Calculated properties

compound  symmetry  case  functional  remark  result
CrPO5  P4/n  sheet, 1 layer  optPBE-vdW  -  E_vac − E_VBM 7.38 eV
Co2FeSi  Fm-3m  Al substituting for Co, 1 in 16  PBEsol+DMFT  -  largest long-lived d-shell local moment in the paramagnetic state 2.432 μ_B; maximum equal-time d-shell moment 2.658 μ_B
WCr(001)  P4/nmm  d_slab = 18.0 Å  HSE12s  -  computed Eg 0.00 eV
Au6Ag2In(010)  C2/m  d_slab = 8.3 Å  r²SCAN+SOC  -  electron work function 4.79 eV
Zr2NiGe2  C2/m  -  HSE06  doubtful: it includes the strain energy of another functional's geometry  heat of formation -0.90 eV/atom
Cs2CrF6(110)  Fm-3m  d_slab = 6.3 Å  r2SCAN  -  net magnetization 0.22 Bohr magnetons per atom
Ti3TaW4(100)  Cmm2  d_slab = 7.9 Å  r²SCAN+D3(BJ)  doubtful: it includes the strain energy of another functional's geometry  specific surface energy 3.39 J/m^2
Ga3BN2As2  Cm  neutral missing As atom (next to 2 B and 2 Ga), vs. pure elements, 32 atoms/cell  PBEsol  -  E_f 2.20 eV
Sr3Nb2O7  I4/mmm  neutral Nb vacancy, 24-atom cell, from the pure elements  LDA  doubtful: it includes the strain energy of another functional's geometry  E_f 6.67 eV
GaGeO3  P-31m  -  r2SCAN  -  directional harmonic mean hole mass ⟨1/mh*⟩⁻¹ 0.868 m0
MgInBi  F-43m  -  HSE06  -  computed energy separation between the highest filled and lowest empty states 0.054 eV
TiW2MoAl12  Pmm2  neutral Al vacancy (site 7 of 8), 32-atom cell, from the pure elements  HSE06  doubtful: it includes the strain energy of another functional's geometry  E_f 0.95 eV
RaCd2Sb2  P-3m1  Au substituting for Cd, 1 in 12  r2SCAN  -  a 4.827 Å; length of lattice vector c 8.417 Å; mean distance between the dopant and its 4 nearest neighbours 2.973 Å; relative variation of the volume per atom -0.278 %
In2NP  P3m1  S incorporated on the N sublattice (site 2 of 4), site fraction 1/12  r2SCAN  -  computed energy separation between the highest filled and lowest empty states 0.000 eV
KRhF6(11-20)  R-3m  d_slab = 11.3 Å  BLYP  doubtful: it includes the strain energy of another functional's geometry  specific surface energy 0.09 J/m^2
PbFCl-type CeOCl  -  -  LDA  -  net magnetization 0.33 Bohr magnetons per atom
AuAl  I4/mcm  Ni incorporated on the Al sublattice, site fraction 1/16  HSE06  -  DOS within ~0.4 eV of EF 0.250 states/eV per atom
TiTaV2O6  R3  -  PBEsol  -  DOS within ~0.4 eV of EF 0.479 states/eV per atom; spin polarization near the Fermi level 34.26 %; largest single-site spin moment (m_max) 1.378 μ_B
Ti6GaC(11-20)  R-3  d_slab = 11.6 Å  vdW-DF2  -  electron work function 3.89 eV
SrPt2ZnGe  I-4m2  (100) surface, 6.5 Å film  PBEsol  doubtful  DOS within ~0.2 eV of EF 0.439 states/eV per atom
Cd3ZnS2Te2  Pmm2  -  r2SCAN  -  a 4.298 Å; length of lattice vector b 4.351 Å; length of lattice vector c 12.13 Å
MnFe2Pt2Ni  P2/m  Al incorporated on the Pt sublattice, site fraction 1/16  r2SCAN  -  DOS within ~0.4 eV of EF 0.667 states/eV per atom; net μ_spin per cell 0.000 μ_B; largest single-site spin moment (m_max) 4.054 μ_B
CsKCd2P2(11-20)  P-3m1  d_slab = 8.8 Å  HSE06  -  E_vac − E_VBM 3.88 eV
SnSi3CGe3  R3m  (11-20) surface, 7.6 Å film  HISS  -  computed smallest direct gap 0.658 eV
Ba2IrGaN  P4/mmm  -  r2SCAN  -  a 5.869 Å; length of lattice vector c 3.748 Å
V4HfTiO10  Amm2  neutral missing O atom (next to 2 Ti and 2 V), 48-atom supercell  WC  -  net μ_spin per cell 24 μ_B; largest single-site spin moment (m_max) 1.830 μ_B
Sr2AgCu3As4  C222  Au substituting for Cu (4-fold site), 1 in 9  PBEsol  -  substitution energy -0.13 eV
Zn3Ta2O8  C2/c  P incorporated on the O sublattice (site 4 of 4), site fraction 1/16  SevenNet-0 (machine-learned potential)  -  substitution energy 4.83 eV
Sr3Ir4Sn4  I-42m  neutral H at an interstitial site, vs. pure elements, 33 atoms/cell  HSE06  doubtful: it includes the strain energy of another functional's geometry  E_f -0.24 eV
MgTiAu4(010)  Cmmm  d_slab = 4.3 Å  WC  -  DOS within ~0.2 eV of EF 1.085 states/eV per atom
ordered In0.75Ga0.25Te  Cmmm  Hg incorporated on the Ga sublattice, site fraction 1/4  PBEsol  -  DOS within ~0.4 eV of EF 0.398 states/eV per atom
Ti2Co2Cu(100)  P4/mbm  d_slab = 10.0 Å  PET-OMat-S (machine-learned potential)  -  specific surface energy 1.97 J/m^2